Calculated properties

ordered Ti₃Te₀.₅Se₀.₅ (space group Pm3̄) by MS2 (remark: doubtful: it includes the strain energy of another functional's geometry) → Ti₃Te–Ti₃Se mixing energy (Pm3̄n endmembers as reference) 13.50 meV/atom